First-principles data

compound & system & method & remark & result \\
\hline
bare GaN(10-10) & ordered monolayer of the sulfonic acid C6H6O3S (R-SO3H → RSO3* + H*, R = phenyl, H* on a surface anion) & optB88-vdW on rev-vdW-DF2 geometries & this kind of calculation missed its lab check & packing density with the lowest energy per molecule (out of 2.43, 3.04 and 4.06) 3.04 molecules/nm² \\
bare Ru(0001) substrate & ordered monolayer of the thiol C6H5F9S (R-SH → RS* + ½ H2, R = 1H,1H,2H,2H-perfluorohexyl) & r2SCAN+rVV10 on rev-vdW-DF2 geometries & this kind of calculation missed its lab check & packing density with the lowest energy per molecule (out of 2.27, 2.65 and 3.17) 2.65 molecules/nm² \\
bare Ti(0001) substrate & ordered monolayer of the amine C4H11N (R-NH2 → RNH2*, R = butyl) & r2SCAN+rVV10 on rev-vdW-DF2 geometries & this kind of calculation missed its lab check; r2SCAN+rVV10's magnetism here may be an artefact; at one density or more, without spin, though the layer may be magnetic & packing density with the lowest energy per molecule (out of 3.85, 4.49 and 5.39) 3.85 molecules/nm² \\
bare Ni(111) substrate & ordered monolayer of the carboxylic acid C12H24O3 (R-COOH → RCOO* + ½ H2, R = 11-hydroxyundecyl) & optB88-vdW on rev-vdW-DF2 geometries & this kind of calculation missed its lab check & packing density with the lowest energy per molecule (out of 3.85, 4.81 and 5.5) 4.81 molecules/nm² \\
clean (001) surface of monoclinic HfO$_{2}$ & ordered monolayer of the sulfonic acid C10H5F17O3S (R-SO3H → RSO3* + H*, R = 1H,1H,2H,2H-perfluorodecyl, H* on a surface anion) & optB88-vdW on rev-vdW-DF2 geometries & this kind of calculation missed its lab check; at one density or more, includes a rearrangement of the surface & packing density with the lowest energy per molecule (out of 1.9, 2.53 and 3.79) 1.90 molecules/nm² \\
clean ($\bar{1}$11) surface of monoclinic ZrO$_{2}$ & ordered monolayer of the alcohol C4H10O (R-OH → RO* + H*, R = butyl, H* on a surface anion) & r2SCAN+rVV10 on rev-vdW-DF2 geometries & this kind of calculation missed its lab check; at one density or more, protons moved, so the layer isn't quite the equation's product & packing density with the lowest energy per molecule (out of 2.25 and 4.51) 2.25 molecules/nm² \\
bare Pd(111) substrate & ordered monolayer of the phosphonic acid C18H39O3P (R-PO(OH)2 → RPO3H* + ½ H2, R = octadecyl) & r2SCAN+rVV10 on rev-vdW-DF2 geometries & this kind of calculation missed its lab check; r2SCAN+rVV10's magnetism here may be an artefact; at one density or more, without spin, though the layer may be magnetic & packing density with the lowest energy per molecule (out of 3.81, 4.36 and 5.09) 3.81 molecules/nm² \\
bare TiO$_{2}$(110) in the rutile structure & ordered monolayer of the phosphonic acid C11H25O4P (R-PO(OH)2 → RPO3H* + H*, R = 11-hydroxyundecyl, H* on a surface anion) & rev-vdW-DF2 & this kind of calculation missed its lab check; sensitive to the slab's thickness; at one density or more, not every molecule is bonded to the surface; at one density or more, protons moved, so the layer isn't quite the equation's product & packing density with the lowest energy per molecule (out of 2.61, 3.49 and 5.23) 2.61 molecules/nm² \\
bare Ta(110) substrate & ordered monolayer of the phosphonic acid C18H39O3P (R-PO(OH)2 → RPO3* + H2, R = octadecyl) & BEEF-vdW on rev-vdW-DF2 geometries & this kind of calculation missed its lab check & packing density with the lowest energy per molecule (out of 3.72, 4.35 and 5.21) 3.72 molecules/nm² \\
pristine tetragonal W$_{2}$N (001), isostructural with β-Mo$_{2}$N & ordered monolayer of the amine C4H11N (R-NH2 → RNH2*, R = butyl) & optB88-vdW on rev-vdW-DF2 geometries & this kind of calculation missed its lab check & packing density with the lowest energy per molecule (out of 3.64 and 5.46) 3.64 molecules/nm² \\
pristine ZrN(100) & ordered monolayer of the phosphonic acid C12H27O3P (R-PO(OH)2 → RPO3H* + ½ H2, R = dodecyl) & optB88-vdW on rev-vdW-DF2 geometries & this kind of calculation missed its lab check & packing density with the lowest energy per molecule (out of 3.18, 3.82 and 4.77) 3.82 molecules/nm² \\
Al$_{2}$O$_{3}$(0001) (α phase, clean surface) & ordered monolayer of the thiol C18H38S (R-SH → RS* + H*, R = octadecyl, H* on a surface anion) & r2SCAN+rVV10 on rev-vdW-DF2 geometries & this kind of calculation missed its lab check & packing density with the lowest energy per molecule (out of 2.56, 3.41 and 5.11) 3.41 molecules/nm² \\
bare Pt(111) substrate & ordered monolayer of the carboxylic acid C11H5F17O2 (R-COOH → RCOO* + ½ H2, R = 1H,1H,2H,2H-perfluorodecyl) & rev-vdW-DF2 & this kind of calculation missed its lab check & packing density with the lowest energy per molecule (out of 2.5, 3 and 3.75) 3.00 molecules/nm² \\